Calculated properties

## silica (space group P6₅22, no. 179), uniaxial strain ∥ [0001]: -0.75%
non-SCC DFTB (tight binding) results
energy relative to the unstrained cell: 0.271 meV/atom
uniaxial stress, positive in tension: -0.660 GPa

## SnGeS₄ (space group P-3m1, no. 164), +3.38% shear deformation between [11-20] and [0001]
mBJ results
hole mass (harmonic mean over directions): 1.039 m_e

## silicon diselenide (space group P4₂/mnm, no. 136)
PBEsol results
density of states within about 0.2 eV of the Fermi level: 0.220 states/eV per atom

## Mg₂PBr (space group R3m, no. 160), (11-20) biaxial strain, ε = -1%
PBE results
remark: doubtful
hole mass (harmonic mean over directions): 0.372 m_e

## NaCdFe₂F₉ (space group C2/c, no. 15)
PBE+U results
magnetic moment: 0.0 μB/atom

## LiNdCr2O6 (space group Pmc21)
PBE+U results
volume: 11 Å³/atom

## Th₂N₂Se (space group I4/mmm, no. 139)
LDA results
lowest optical phonon at the zone centre (negative if imaginary): 66.59 cm⁻¹
mean electronic relative permittivity: 9.210
long-wavelength refractive index (mean over directions): 3.035
birefringence (extraordinary less ordinary index): -0.230

## PtAgCuAl (space group Pmmm, no. 47), uniaxial strain ∥ [010]: -0.8%
optB88-vdW results
density of states within about 0.2 eV of the Fermi level: 0.372 states/eV per atom
mean Fermi velocity: 7.303 10⁵ m/s
energy relative to the unstrained cell: 0.189 meV/atom
uniaxial stress, positive in tension: -0.469 GPa